Simulation summary

Na2ErYSe4 (P2/m) by r2SCAN+rVV10 → density of states effective mass for electrons 1.1 m_0, effective density of states in the conduction band at 300 K 2.8e+19 per cm³, spacing of the two lowest CBs 0.01 eV, hole effective mass 0.74 m_0, hole DOS mass mdh 1.5 m_0, hole effective density of states (Nv) at 300 K 4.5e+19 per cm³
Ca2MgS3 (Immm) by DFT-r2SCAN → density of states effective mass for electrons 0.79 m_0, effective density of states in the conduction band at 300 K 1.8e+19 per cm³, spacing of the two lowest CBs 0.78 eV, hole effective mass 0.92 m_0, hole DOS mass mdh 1.1 m_0, hole effective density of states (Nv) at 300 K 2.7e+19 per cm³
C13H13O5PW (P-1) by r2SCAN+rVV10 → density of states effective mass for electrons 9.8 m_0, effective density of states in the conduction band at 300 K 7.7e+20 per cm³, spacing of the two lowest CBs 0.00 eV, hole effective mass 6.3 m_0, hole DOS mass mdh 6.2 m_0, hole effective density of states (Nv) at 300 K 3.9e+20 per cm³
WSe6AtCl6 (P-1) by r2SCAN+rVV10 → density of states effective mass for electrons 2.9 m_0, effective density of states in the conduction band at 300 K 1.2e+20 per cm³, ΔE to next CB (same spin) 0.09 eV, hole effective mass 7.4 m_0, hole DOS mass mdh 7.8 m_0, hole effective density of states (Nv) at 300 K 5.5e+20 per cm³
C13H8Br3NO (P-1) by r2SCAN+rVV10 → density of states effective mass for electrons 6.8 m_0, effective density of states in the conduction band at 300 K 4.5e+20 per cm³, spacing of the two lowest CBs 0.23 eV, hole effective mass 4.7 m_0, hole DOS mass mdh 6.0 m_0, hole effective density of states (Nv) at 300 K 3.7e+20 per cm³
Cs4TlBr5 (I4) by r2SCAN+rVV10 → density of states effective mass for electrons 4.4 m_0, effective density of states in the conduction band at 300 K 2.3e+20 per cm³, spacing of the two lowest CBs 0.53 eV, hole effective mass 2.3 m_0, hole DOS mass mdh 6.5 m_0, hole effective density of states (Nv) at 300 K 4.2e+20 per cm³
LiSi2BO6 (P21) by DFT-r2SCAN → density of states effective mass for electrons 0.56 m_0, effective density of states in the conduction band at 300 K 1e+19 per cm³, spacing of the two lowest CBs 0.65 eV, hole effective mass 25 m_0, hole DOS mass mdh 15 m_0, hole effective density of states (Nv) at 300 K 1.4e+21 per cm³
Tl2TcBr4Cl2 (C2/m) by r2SCAN+rVV10 → density of states effective mass for electrons 1.6 m_0, effective density of states in the conduction band at 300 K 4.9e+19 per cm³, ΔE to next CB (same spin) 0.22 eV, hole effective mass 2.1 m_0, hole DOS mass mdh 2.0 m_0, hole effective density of states (Nv) at 300 K 6.9e+19 per cm³